Computed values

r²SCAN+rVV10 predicts that BaGaN (space group P4/nmm) has a mass density of 5.67 g cm⁻³, an energy relative to competing phases of 106 meV atom⁻¹, a cohesive energy (E_coh) of 3.99 eV/atom and a N(E_F) of 0.32 per eV per atom.